First-principles data

Task: estimate the r²SCAN with HSE06 band edges result for Cl replacing O in Ti3GeO8 (No. 21) (site 8l at 0.25 0.46 0.75, in the growth that favours it most) (remark: further charges may be stable).
Answer: energy of defect formation with the Fermi level at the gap centre 0.96 eV

Q: What does r²SCAN with HSE06 band edges give for Fe replacing Nb in CuNb3O8 (No. 14) (site 4e at 0.25 0.75 0.42, in the growth that favours it most) (remark: further charges may be stable)?
A: The energy of defect formation with the Fermi level at the gap centre is -0.68 eV.

Q: What does r²SCAN with HSE06 band edges give for Mn on Zr's site in La2Zr2O7 (C2/m) (in the growth that favours it most)?
A: The energy of defect formation with the Fermi level at the gap centre is 1.51 eV.

Q: What does r²SCAN with HSE06 band edges give for Pb on Bi's site in rhombohedral BiAlO3 (R3c) (in the growth that favours it most) (remark: further charges may be stable)?
A: The energy of defect formation with the Fermi level at the gap centre is 0.24 eV.

Q: What does r²SCAN with HSE06 band edges give for Sb replacing Sn in TiSnO4 (No. 8) (site 2a at 0.68 0 0.65, in the growth that favours it most)?
A: The energy of defect formation with the Fermi level at the gap centre is -1.01 eV.

Q: What does r²SCAN+rVV10 with HSE06 band edges give for F on O's site in TeSe3O (P1) (site 1a at 0.77 0.61 0.89, in the growth that favours it most) (remark: further charges may be stable)?
A: The energy of defect formation with the Fermi level at the gap centre is 0.28 eV.

Task: estimate the r²SCAN with HSE06 band edges result for Y replacing Ba in Ba2LaTaO6 (No. 14) (in the growth that favours it most) (remark: further charges may be stable).
Answer: energy of defect formation with the Fermi level at the gap centre 0.71 eV

Q: What does r²SCAN with HSE06 band edges give for vanadium replacing Mg in MgScGaO4 (No. 74) (in the growth that favours it most)?
A: The energy of defect formation with the Fermi level at the gap centre is -0.97 eV.